Calculated properties

a-InGaO (In:Ga = 1:5), O atom (bonded to 3 Ga; 3.46 Å from the defect) at interstitial H (charge +1; as a hydroxyl; nearest metals Ga at 2.4 Å, Ga at 2.5 Å, Ga at 2.6 Å, Ga at 3.0 Å and Ga at 3.4 Å)
functional: LAK on r2SCAN geometries
remark: such values missed their lab check; a learned potential made the glass
quadrupole coupling C_Q of ¹⁷O: 5.35 MHz

α-quartz SiO2 (space group P3221), As_Si-Ga_Si pair, charge +1, spin 1/2, about C1 symmetry, nucleus: O with 1 Si at 1.70 Å and 1 Ga at 1.94 Å, with the most spin
functional: DD-PBE0 on HSE06 geometries
remark: HSE06, which gave the structure, may spread the hole too far
isotropic ¹⁷O hyperfine coupling a: -64.5 MHz
axial ¹⁷O hyperfine coupling b (A∥ = a + 2b): -137 MHz
quadrupole coupling eQVzz/h of ¹⁷O: -14.8 MHz
net spin on the atom (in its Voronoi cell): 0.923 electrons

monoclinic Ga2O3, P_O defect, on O bonded to 3 Ga at 1.91 Å on average, magnetization 0 μB per cell at charge +1 and 1 μB per cell at charge 0, not the lowest-energy form at charge +1
functional: DFT-HSE06
remark: a lower electronic state was found; one charge is never the lowest (negative U); such values missed their lab check
relaxation energy (charge +1, from the geometry of charge 0): 2.31 eV

a-InZnO (In:Zn = 5:1), defects: none
functional: r2SCAN with semicore states
remark: such values missed their lab check, which had only other elements; a learned potential made the glass
mean size of the quadrupole coupling C_Q of ¹¹⁵In (mean over 7 quenched samples): 220 MHz
mean size of the quadrupole coupling C_Q of ¹¹⁵In (lowest of 7 quenched samples): 204 MHz
mean size of the quadrupole coupling C_Q of ¹¹⁵In (highest of 7 quenched samples): 227 MHz
scatter (1σ) of the mean size of the quadrupole coupling C_Q of ¹¹⁵In (over 7 quenched samples): 8 MHz

bare (001) surface of monoclinic HfO2, O atom (bonded to C, and to Hf of the surface) of intact adsorbed CO2, surface concentration Γ = 0.95 nm⁻²
functional: HSE06 ΔSCF on r2SCAN+rVV10 geometries
remark: its lab check passed, but had no case like this; the surface is metastable, as it has a lower form
core-level O 1s binding energy (from the vacuum level of the adsorbate-free surface, calibrated to one measured line): 538.06 eV
core-level O 1s binding-energy shift (relative to the substrate's own line): 2.02 eV

N2O adsorbed on Ru(0001) precovered with 1.9 (Cp) per nm², 1.59 nm² cell
functional: r2SCAN+rVV10//rev-vdW-DF2
remark: the same calculation in rev-vdW-DF2 missed its lab check on clean surfaces
adsorption energy (negative if bound): -1.73 eV

sapphire (Al2O3), C_Al-Zn_Al pair, charge +2, spin 1, about C1 symmetry, nucleus: O with 4 Al at 1.88 to 2.05 Å, 4.48 Å from the atom with the most spin
functional: DFT-HSE06
isotropic ¹⁷O hyperfine coupling a: -13.5 MHz
axial ¹⁷O hyperfine coupling b (A∥ = a + 2b): -15.3 MHz
net spin on the atom (in its Voronoi cell): 0.177 electrons
net s spin on the atom (in its PAW sphere): 0.005 electrons
net p spin on the atom (in its PAW sphere): 0.156 electrons

Mo3Si (space group Pm-3n), Zn impurity, chemical potentials bounded by the elemental phases or spontaneous vacancy formation, competing compounds not considered
functional: DFT-r2SCAN
remark: not checked against measurements
equilibrium activation energy of diffusion as an interstitial, from its most stable site (Mo-rich): 7.36 eV
equilibrium activation energy of diffusion as an interstitial, from its most stable site (Si-rich): 6.03 eV

gaseous Ni(OH)(dmamp), name: (1-dimethylamino-2-methyl-2-propoxo)(hydroxo)nickel
functional: ωB97M-V//ωB97X-D3(BJ)
remark: the singlet is spin-contaminated, so the true gap is probably about twice this
electronic energy of the singlet relative to the triplet: 0.51 eV

reaction Rh(CH2CHCHCH2)(Cp)* → Rh(cyclo[CCHCHCHCH])(CH2CHCHCH2)* + H* on Rh(211) precovered with 1.7 (Cp) per nm², periodic surface cell of 1.78 square nanometres
functional: RPBE//rev-vdW-DF2
remark: the layer rearranges into a higher form than its reference, and a lower one may exist; the search may have missed a lower arrangement of the layer; the reactant is unbound in this method, so this means little
activation barrier from the adsorbed reactant: 0.57 eV

wurtzite GaN (space group P63mc), Mn on Ga's site next to P on N's site, charge 0, C3v symmetry
functional: HSE06 at r2SCAN's lattice
bond length P-Mn (at the defect): 2.234 Å

Si, Sn_Si-Te_Si pair, lowest-energy configuration for each charge state
functional: DD-r2SCAN
relaxation volume (charge +1, Fermi level at the valence band top): 23.6 Å³
relaxation volume (charge +1, Fermi level at the conduction band bottom): 20.9 Å³
slope of the formation energy with tensile biaxial strain in the (001) plane (charge +1, Fermi level at the valence band top): -185 meV/%
slope of the formation energy with tensile strain under uniaxial stress along [110] (charge +1, Fermi level at the valence band top, minimum over orientations): -105 meV/%
slope of the formation energy with tensile strain under uniaxial stress along [110] (charge +1, Fermi level at the valence band top, maximum over orientations): -68 meV/%

amorphous In-Ga-Zn-O (In:Ga:Zn = 1:4:1), mean spectrum of 8 random O atoms, defect-free quenched configuration #6, spectral broadening 1 eV, measured ZnO peak used as the energy calibration standard
functional: LAK with a full core hole on r2SCAN geometries
remark: such values missed their lab check; a learned potential made the glass
onset of the O K-edge absorption (where the cross-section reaches 0.25 Mb): 532.25 eV
centroid of the O K-edge absorption (over 528 to 548 eV): 538.64 eV
peak energy of the O K-edge absorption (the only peak): 535.0 eV

bixbyite Sc2O3, Li_Sc defect, Wyckoff 8a site with 6 O neighbours, mean distance 2.12 Å, chemical potentials set to the elemental phases
functional: rev-vdW-DF2 with HSE06 band edges
remark: not checked against measurements
formation energy with Fermi level in mid gap: 5.10 eV
most stable charge with Fermi level in mid gap: -2 e

single Pd atom adsorbed on 4H-SiC(0001) whose top-layer Si atoms each carry one H
functional: rev-vdW-DF2
remark: the same calculation in r2SCAN+rVV10 missed its lab check on barriers
hopping diffusion barrier in the easiest direction: 0.193 eV

β-Si3N4 (space group P63/m), C on N's site next to Si on N's site, charge -1, spin 1/2, on the N site with 3 Si at a mean 1.73 Å and the N site with 3 Si at a mean 1.73 Å, about C1 symmetry, nucleus: Si with 4 N at 1.69 to 1.73 Å, 2.99 Å from the atom with the most spin
functional: DFT-HSE06
remark: this charge is never the stable one; the isotropic part lacks core polarization
principal ²⁹Si hyperfine value (smallest in size): -46.2 MHz
principal ²⁹Si hyperfine value (middle in size): -46.3 MHz
principal ²⁹Si hyperfine value (largest in size): -51.4 MHz

Mn substituting for Co at the coincidence interface of Si-terminated CoSi2(111) with Ta-terminated WC-type TaN(0001), one solute atom per 0.86 nm², matched at 7:12 surface cells, rotated by 10.9°, TaN strained by -2.2% and -2.2%
functional: RPBE
remark: the same calculation in r2SCAN missed its lab check; an idealized interface, with no sites tried inside the TaN; the conductor would break within itself first
Rice-Wang change in the work of separation per solute atom (negative if embrittling) (solute on the TaN fracture surface): 1.40 eV

the reaction (CH3)2NNH2* → N(CH3)2* + NH2* on Mo(110) precovered with 10.7 O per nm², 1.12 nm² cell
functional: rev-vdW-DF2
remark: this method missed its lab check on clean surfaces' barriers; the layer rearranges into a higher form than its reference, and a lower one may exist; the layer has a lower arrangement that the search missed
activation barrier from the adsorbed reactant: 0.74 eV

monoclinic ZrO2 (space group P21/c), Nb on Zr's site next to interstitial F, charge +1, spin 1/2, about C1 symmetry, nucleus: Zr with 7 O at 2.05 to 2.28 Å, 4.27 Å from the atom with the most spin
functional: DFT-HSE06
remark: a lower, rearranged state exists
quadrupole coupling eQVzz/h of ⁹¹Zr: -27.6 MHz
field-gradient asymmetry η: 0.12
net spin on the atom (in its Voronoi cell): 0.005 electrons
net s spin on the atom (in its PAW sphere): 0.002 electrons
net p spin on the atom (in its PAW sphere): 0.001 electrons
net d spin on the atom (in its PAW sphere): 0.002 electrons

decomposition of surface-bound HCHO to surface-bound HCO and H on Ir(111) with 7.8 coadsorbed Cl atoms per nm², periodic surface cell of 1.03 square nanometres
functional: rev-vdW-DF2
remark: the layer rearranges into a higher form than its reference, and a lower one may exist; the search may have missed a lower arrangement of the layer
C-H distance in the transition state (breaking bond): 1.24 Å
magnitude of the transition state's imaginary frequency (rigid slab): 154 cm-1
net Bader charge on the adsorbate in the transition state: -0.18 e
zero-point correction to the forward barrier: -0.13 eV

Br segregant at the coincidence interface between Cu(111) and β-Si3N4(0001), Cu replaced by a solute atom 0.8 Å from the interface, coverage one solute per 0.50 nm², 9 and 1 surface cells matched, relative rotation 0°, Si3N4 strained -0.3% and -0.3%
functional: DFT-r2SCAN
remark: not checked against measurements; an idealized interface, with no sites tried inside the Si3N4
segregation energy from a substitutional site in bulk Cu (negative if bound): -1.25 eV

an extra Ag atom in hydrogenated amorphous silicon nitride (SiN:H) with 20% H, charge +1, mean over cells
functional: DD-PBE0 on r2SCAN geometries
remark: not checked against measurements; the glass is a bond-switching model; the guest binds to a flaw of the glass in some cells
barrier to migrate 10 Å from its lowest site: 1.12 eV

vapor-phase conversion of TiH3F and AlH3 into TiH4 and AlH2F by exchange of ligands
functional: CCSD(T)//ωB97X-D3(BJ)
remark: not checked against measurements
reaction enthalpy at 298 K: 55.8 kJ/mol

2H-WS2 (space group P63/mmc), Cl_S defect, total magnetic moment 0 μB for q = +1 and 1 μB for q = 0
functional: HISS
remark: this method missed its lab check
transition level above valence band (+1/0): 1.07 eV
transition level below conduction band (+1/0): 0.58 eV

TiSi2 (space group Cmcm), C migration by the interstitial mechanism, at the highest saddle for diffusion within the (010) plane, C next to 3 Si and 1 Ti
functional: DFT-r2SCAN
remark: rough, from a coarse k-mesh
relaxation volume: 11.6 Å³

subsurface interstitial F under the Ni/Si-terminated NiSi(010) surface, axes b < a < c, the most weakly bound atom of an adsorbed layer of 10.4 F atoms/nm² (6 per cell), with the others left on the surface, most stable site 2.15 to 4.3 Å deep
functional: r2SCAN+rVV10 on rescaled rev-vdW-DF2 geometries
remark: the same calculation in rev-vdW-DF2 missed its lab check on pure metals; a whole plane shifted sideways, so it may depend on the slab's size; metastable, as a structure with a displaced host atom lies lower; reference state: metastable, as a structure with a displaced host atom lies lower
energy relative to F on the surface: 3.92 eV

•N≡Si2Al dangling bond with an added H, near the interface of Si3N4 on polar-face Al0.25Ga0.75N, 1.1 Å into amorphous Si3N4 from interface 1 (metal-polar Al0.25Ga0.75N(0001)/Si3N4)
functional: DFT-r2SCAN
remark: one site in one model; a lower structure may be missing; not checked against measurements
binding energy (positive if bound) relative to interstitial H 5.7 Å into the amorphous Si3N4 (Fermi level at mid-gap of Al0.25Ga0.75N): 1.21 eV

amorphous In-Ga-Zn-O (In:Ga:Zn = 3:2:1), O atom (bonded to 2 In and 2 Ga; to 2 In and 1 Ga without the defect; 2.50 Å from the defect) at an O vacancy holding one H (charge -1; as H on metal; the missing O was bonded to 1 In, 1 Ga and 1 Zn; nearest metals In at 1.9 Å, Ga at 2.0 Å, Zn at 2.4 Å, In at 2.5 Å and Ga at 3.0 Å)
functional: DFT-r2SCAN
remark: not checked against measurements; a learned potential made the glass; it may ionize in a larger cell; metals trap two of the electrons, and in HSE06 such forms are almost never as stable as charge +1; includes a lasting rearrangement of the glass; without the cell's charged background, about 0.2 eV higher per unit of positive charge; with the core hole its sign may differ
initial-state O 1s binding-energy shift (relative to its element's mean in the defect-free film): 0.36 eV
initial-state O 1s binding-energy shift (relative to the same atom without the defect): 0.55 eV

the reaction Al(iPr-amd)I* → AlI* + iPr-amd* on Al/Cu-terminated η2-CuAl(001) (axes b < c < a), iPr-amd: N,N'-diisopropylacetamidinate
functional: harmonic transition-state theory on RPBE//rev-vdW-DF2
log10 of the forward rate constant in s⁻¹ (200 °C): 4.9
log10 of the forward rate constant in s⁻¹ (300 °C): 6.6
log10 of the forward rate constant in s⁻¹ (400 °C): 7.8
log10 of the backward rate constant in s⁻¹ (300 °C, per site at unit coverages): 2.3

amorphous In-Ga-Zn-O (In:Ga:Zn = 10:1:1), O atom (bonded to 3 In; 3.95 Å from the defect) at interstitial H (charge -1; as H on metal; nearest metals In at 1.9 Å, In at 2.0 Å, Zn at 2.5 Å, In at 3.0 Å and In at 3.6 Å)
functional: DFT-r2SCAN
remark: such values missed their lab check; a learned potential made the glass; usually not the lowest form at this charge
quadrupole coupling C_Q of ¹⁷O: 4.92 MHz
field-gradient asymmetry η: 0.19

a-InGaO (In:Ga = 1:1), Ga atom (bonded to 6 O at 1.93 to 2.16 Å), melt-quench model no. 5, without defects
functional: r2SCAN with semicore states
remark: such values missed their lab check; a learned potential made the glass
quadrupole coupling C_Q of ⁷¹Ga: 13.7 MHz

reaction Cu(iPr-amd)* → Cu* + iPr-amd* on Al-terminated θ-CuAl2(001) precovered with 5.5 C2H5 per nm², 1.83 nm² cell, iPr-amd: N,N'-diisopropylacetamidinate
functional: r2SCAN+rVV10//rev-vdW-DF2
remark: the same calculation in rev-vdW-DF2 missed its lab check on clean surfaces' barriers; the surface itself rearranges; the layer rearranges into a higher form than its reference, and a lower one may exist
energy of the transition state relative to the gas-phase reactant: -1.64 eV
energy of the transition state less that on the clean surface, both relative to the gas: 2.30 eV